DFT results

PBE0-D3(BJ)/SMD//B3LYP-D4 gives the aqueous reaction with reactants SiF(CH3)2(OSiH3) and H2O and products SiF(OH)(CH3)2 and SiH3(OH) (undissociated molecules at 1 mol/L in pure water, no explicit solvent) (remark: checked against only a few measurements) a Gibbs energy of reaction at 25 °C of 5.9 kJ/mol.